Calculated properties

[r2SCAN+rVV10] IrTe2 (space group C2/m): density of states within about 0.2 eV of the Fermi level = 0.169 states/eV per atom
[PBEsol] HfTiSiGe (space group Pmm2), pressure: 6 GPa: density of states within about 0.2 eV of the Fermi level = 0.521 states/eV per atom
[PBEsol] Zn6As3P (space group R-3m): density of states within about 0.2 eV of the Fermi level = 0.192 states/eV per atom
[revTPSS] TiVO4 (space group I-4m2), +1% [001] uniaxial strain: density of states within about 0.2 eV of the Fermi level = 0.538 states/eV per atom, spin polarisation near the Fermi level = 99.06 %, largest spin moment on one atom = 1.006 μB
[WC] ThAu2 (space group P6/mmm), pressure: 1.5 GPa: density of states within about 0.2 eV of the Fermi level = 0.614 states/eV per atom, mean Fermi velocity = 4.849 10⁵ m/s
[PBE+SOC] LaRu3Si2 (space group P6/mmm), +1% biaxial strain parallel to (10-10): density of states within about 0.2 eV of the Fermi level = 0.963 states/eV per atom
[LDA] WMoCuAl5 (space group P4/mmm), [110], [001] shear strain component = +0.75%: density of states within about 0.2 eV of the Fermi level = 0.119 states/eV per atom
[PBEsol] Mn2ZnAl (space group P4/mmm), [110], [001] shear strain component = +0.75%: density of states within about 0.2 eV of the Fermi level = 0.691 states/eV per atom, mean Fermi velocity = 3.750 10⁵ m/s, spin polarisation near the Fermi level = -46.38 %, largest spin moment on one atom = 2.448 μB, energy relative to the unstrained cell = 0.274 meV/atom, shear stress = 0.958 GPa
[vdW-DF-cx] ZnNSe3 (space group C2/m): density of states within about 0.2 eV of the Fermi level = 0.245 states/eV per atom
[PBE] BaCuCoAs2 (space group I-4m2): density of states within about 0.2 eV of the Fermi level = 0.836 states/eV per atom, spin polarisation near the Fermi level = -21.60 %, largest spin moment on one atom = 0.648 μB
[PBEsol] corundum V2O3 (space group R-3c), -1% biaxial strain parallel to (10-10) (remark: doubtful): density of states within about 0.2 eV of the Fermi level = 0.321 states/eV per atom, spin polarisation near the Fermi level = 26.44 %
[r²SCAN] Ni4GeSi3 (space group R3), -0.5% biaxial strain parallel to (0001): density of states within about 0.2 eV of the Fermi level = 0.333 states/eV per atom
[r²SCAN] SnSi4C3Ge2 (space group R3m): density of states within about 0.2 eV of the Fermi level = 0.220 states/eV per atom
[r²SCAN] RuMg (space group P4/mmm): density of states within about 0.2 eV of the Fermi level = 1.367 states/eV per atom, mean Fermi velocity = 3.685 10⁵ m/s
[PBE] Ta2Nb3P5 (space group Immm): density of states within about 0.2 eV of the Fermi level = 0.653 states/eV per atom
[PBE] antiperovskite La3AlC, [110], [001] shear strain component = +2.4%: density of states within about 0.2 eV of the Fermi level = 0.789 states/eV per atom
[WC] WAl4 (space group I4/m), +2.4% biaxial strain parallel to (100) (remark: doubtful: the cells may differ in a second way, such as a distortion that only some of them made, so their differences needn't come from the stated change): density of states within about 0.2 eV of the Fermi level = 0.366 states/eV per atom
[PBE] Ni2Cu3 (space group C2/m), +1% biaxial strain parallel to (001) (remark: doubtful): density of states within about 0.2 eV of the Fermi level = 0.766 states/eV per atom
[WC] cubic LaH2: density of states within about 0.2 eV of the Fermi level = 0.328 states/eV per atom, mean Fermi velocity = 4.957 10⁵ m/s
[PBE] Mn2STe (space group R3m), [0001], [11-20] shear strain component = +1.5%: density of states within about 0.2 eV of the Fermi level = 0.533 states/eV per atom, mean Fermi velocity = 1.782 10⁵ m/s, spin polarisation near the Fermi level = -48.71 %, largest spin moment on one atom = 4.346 μB, energy relative to the unstrained cell = 0.145 meV/atom, shear stress = 0.164 GPa
[RPBE] LiCo3C (space group Pm-3m), ferromagnetic configuration: density of states within about 0.2 eV of the Fermi level = 0.965 states/eV per atom, spin polarisation near the Fermi level = -78.56 %, largest spin moment on one atom = 0.734 μB
[PBE] ScRuNi2O6 (space group R3), same cell size and shape as ScRuFe2O6: density of states within about 0.2 eV of the Fermi level = 0.725 states/eV per atom, spin polarisation near the Fermi level = -4.01 %, largest spin moment on one atom = 1.341 μB
[PBE+D3] SrHg (space group Pm-3m): density of states within about 0.2 eV of the Fermi level = 0.625 states/eV per atom, mean Fermi velocity = 6.353 10⁵ m/s, shear modulus (Hill average) = 17.53 GPa, Young's modulus (Hill average) = 44.23 GPa, elastic constant C11 = 49.71 GPa, elastic constant C12 = 21.49 GPa
[r²SCAN] CsCeO2 (space group P4/mmm), -1% uniaxial strain along [001] (remark: doubtful): density of states within about 0.2 eV of the Fermi level = 0.362 states/eV per atom, spin polarisation near the Fermi level = 74.56 %